First-principles data

HSE06 predicts that F on O's site next to interstitial H in θ-Al2O3 (C2/m) (in its lowest form at each charge) (remark: the pair may not be bound; not checked against measurements) has a transition level above the valence band top at a hydrostatic volume change of -1.5% (+2/0) of 3.662 eV, a transition level above the valence band top at a hydrostatic volume change of +1.5% (+2/0) of 3.640 eV, a transition level above the valence band top at -2% biaxial strain in the (001) plane (+2/0) of 3.609 eV, a transition level above the valence band top at +2% biaxial strain in the (001) plane (+2/0) of 3.697 eV, a transition level above the valence band top at -1% strain under uniaxial stress along [100] (+2/0) of 3.663 eV and a transition level above the valence band top at +1% strain under uniaxial stress along [100] (+2/0) of 3.640 eV.
CCSD(T)//PBE0-D3(BJ) predicts that the gas-phase reaction Hf(OMe)4 + H2O → Hf(OH)(OMe)3 + MeOH (remark: not checked against measurements) has a reaction enthalpy at 298 K of 11.1 kJ/mol.
ωB97X-D3(BJ) gives gaseous Mo(O)MeCl⁺ (doublet, cation of: chloro(methyl)oxomolybdenum) a Hirshfeld spin population on the methyl ligand of 0.02 and a Hirshfeld spin population on the Cl atom of 0.07.
PBEsol ΔSCF on HSE06 geometries gives an N atom (bonded to 3 Si at 1.72 to 1.79 Å; 0.0 Å from the defect's centre; 5.1 Å into the amorphous Si3N4 from the interface) at an N dangling bond (backed by three Si) (charge -1; 5.1 Å into the amorphous Si3N4 from the interface) in a stack of Si3N4 on (111) silicon (remark: atoms' shifts narrowly missed their lab check; one small model of the interface) a core-level N 1s binding-energy shift (relative to the same atom without the defect) of -2.50 eV, an initial-state part of the N 1s shift (relative to the same atom without the defect) of -2.34 eV and a final-state (screening) part of the N 1s shift (relative to the same atom without the defect) of -0.16 eV.
r2SCAN gives an unsupported (100) film with a thickness of 2.19 nm, made of cubic PtAl (No. 198) (18 atomic layers thick, Al/Pt termination on both sides, each cut 0.92 Å above the adjacent Al/Pt layer, at 300 K, current ∥ the less conductive in-plane <100> axis, atomic-sphere projection) a share of the ballistic conductance (layer 7 from the top, Al/Pt) of 3.3 %, a share of the ballistic conductance (layer 8 from the top, Al/Pt) of 3.4 %, a share of the ballistic conductance (layer 9 from the top, Al/Pt) of 3.0 %, a share of the ballistic conductance (layer 10 from the top, Al/Pt) of 3.3 %, a share of the ballistic conductance (layer 11 from the top, Al/Pt) of 3.5 % and a share of the ballistic conductance (layer 12 from the top, Al/Pt) of 4.0 %.
r2SCAN gives a Ga atom (neighbours O at 1.80, 1.86 and 1.92 Å; nearest metal Ga at 2.78 Å; 2.54 Å from the defect) with the most spin in its sphere at an O vacancy holding one H (charge 0; as H on metal; the missing O was bonded to 1 In, 1 Ga and 1 Zn; nearest metals In at 2.0 Å, Zn at 2.1 Å, Ga at 2.5 Å, Ga at 3.2 Å and Zn at 3.5 Å) in amorphous In-Ga-Zn oxide (In:Ga:Zn = 1:2:1) (remark: not checked against measurements; a learned potential made the glass; this method's Ga and In couplings were 30 to 70% too small in two measured radicals; the isotropic part lacks core polarization; this form is never the stable one in HSE06) an isotropic ⁶⁹Ga hyperfine coupling of 1330 MHz, a principal ⁶⁹Ga hyperfine value (smallest in size) of 1258 MHz, a principal ⁶⁹Ga hyperfine value (middle in size) of 1266 MHz and a principal ⁶⁹Ga hyperfine value (largest in size) of 1466 MHz.
r2SCAN+rVV10 gives wurtzite AlN with Zn on 18.8% of the cation sites and compensating vacancies on 6.25% of the N sites (stress-free, one quasi-random Al39Zn9N45 cell) a mean Bader charge of Al of 2.49 e, a mean Bader charge of Zn of 1.02 e and a mean Bader charge of N of -2.37 e.
r2SCAN with HSE06 band edges gives N_As in cubic aluminum arsenide (under the most favourable growth conditions for the dopant, Δμ_N = -3.26 eV and Δμ_As = -1.25 eV relative to the elemental phases) (remark: not checked against measurements) a formation energy with Fermi level at valence band top (charge 0) of 2.26 eV, a formation energy with Fermi level at valence band top (charge -1) of 4.53 eV, a formation energy with Fermi level at valence band top (charge -2) of 7.18 eV and a formation energy with Fermi level in mid gap of 2.26 eV.
transition-state theory on r2SCAN-D4//PBE0-D3(BJ) gives the gas-phase reaction GaF3 + H2O → GaF2(OH) + HF (remark: not checked against measurements; the saddle lies below the separated products; the reactants first form a complex; the barrier from the reactants' complex may be much higher) a log10 of the rate per molecule in s⁻¹ under 100 Pa of the co-reactant (200 °C) of 5.6, a log10 of the rate per molecule in s⁻¹ under 100 Pa of the co-reactant (300 °C) of 5.9 and a log10 of the rate per molecule in s⁻¹ under 100 Pa of the co-reactant (400 °C) of 6.1.
rev-vdW-DF2//PBE0-D3(BJ) gives the gas-phase reaction BHBr2 → BBr + HBr (remark: not checked against measurements) a reaction enthalpy at 298 K of 342.2 kJ/mol.
r2SCAN+rVV10 predicts that the etch step (*O)2SiF(OH) + HCl(g) → (*O)SiClF(OH) + *OH (HCl breaking the Si-O back bond) on amorphous SiO2 (4.1 OH/nm²) (Si site with initial d(Si–F) = 1.59 Å and d(Si–O) = 1.59, 1.61, 1.63 Å, 1.45 nm² supercell) (remark: not checked against measurements; one patch of a glass that a learned potential made; one site of one small amorphous model; the reference surface relaxed to a lower form; the surface is metastable, as it has a lower form) has an adsorption energy before reaction (negative if bound) of -0.51 eV, a reaction energy (from the separated reactants to the product) of 0.31 eV and a reaction energy (from the separated reactants to the product, at the best site found) of -0.13 eV.
HSE06 predicts that interstitial H in amorphous In-Ga-Zn-O with an In:Ga:Zn atomic ratio of 1:3:6 (sample #7 (154 atoms), Fermi level at the CBM, relative to ½H2) (remark: a learned potential made the glass; not checked against measurements; includes a lasting rearrangement of the glass) has a formation energy at the most stable site (charge -1, as a hydroxyl beside two trapped electrons) of -0.08 eV.
RPBE//r2SCAN+rVV10 predicts that the removal of one surface atom as H2O(g) on clean surface of amorphous InGaZnO4 following hydrogen adsorption to a coverage of 15.5 atoms/nm² (periodic surface cell, 1.16 nm² in area) (remark: not checked against measurements; a rebuilt layer, which a real surface needn't reach; an upper bound; electrons probably enter the slab's conduction band, so it's sensitive to the cell and method; one patch of a glass that a learned potential made) has a removal energy (at the easiest site found, with any ligands taken from the surface) of 0.76 eV.
rev-vdW-DF2 predicts that CH3C(C)CH2 adsorbed on Ni(111) has a shortest bond from adsorbate C to surface Ni of 1.83 Å, a longest C-C bond length within the adsorbate of 1.50 Å and a longest C-H bond length within the adsorbate of 1.13 Å.
ωB97M-V/SMD//B3LYP-D4 predicts that the third transition state in the aqueous cleavage of the Si-N bond of SiF3-NH2 (a cluster model of silicon nitride) by F⁻ (3 further explicit waters, etchant at 1 mol/L, associative path; at this point: 2 H transfers) has a Si-N Wiberg bond order (bond to the leaving group) of 0.58, an intrinsic atomic orbital charge on the central Si of 1.96 e and an intrinsic atomic orbital charge on the leaving N of -0.93 e.
optB86b-vdW on r2SCAN geometries predicts that Ni diffusing by the vacancy mechanism in cubic ruthenium aluminide (No. 221) (replacing ruthenium, paired with a vacancy on the Ru sublattice, rich limits from elemental solids or vacancy formation energy falling to zero, secondary compounds ignored) (remark: the same calculation in r2SCAN missed its lab check; diffusion in real samples may be far faster) has an activation energy of diffusion with equilibrium vacancies (Ru-rich) of 3.86 eV and an activation energy of diffusion with equilibrium vacancies (Al-rich) of 2.61 eV.